{"compound": "CoGaCr4S8", "space_group": "F-43m", "method": "DFT (r2SCAN)", "electron band mass [m₀]": 1.10}
{"compound": "MnOF", "space_group": "P41212", "method": "r2SCAN+U", "electron band mass [m₀]": 1.40}
{"compound": "Rb5Co2O4", "space_group": "P-1", "method": "DFT (r2SCAN)", "electron band mass [m₀]": 29.00}
{"compound": "C18H18ClN3O4", "space_group": "P1", "method": "r2SCAN+rVV10", "electron band mass [m₀]": 9.20}
{"compound": "Ba5P2O2", "space_group": "Ima2", "method": "r2SCAN+rVV10", "electron band mass [m₀]": 0.43}
{"compound": "Nd3RuO7", "space_group": "Amm2", "method": "DFT (r2SCAN)", "electron band mass [m₀]": 2.40}
{"compound": "Ca4Mn3AlO10", "space_group": "Pm", "method": "r2SCAN+U", "electron band mass [m₀]": 0.64}
{"compound": "BaCaAgF7", "space_group": "P21/c", "method": "DFT (r2SCAN)", "electron band mass [m₀]": 33.00}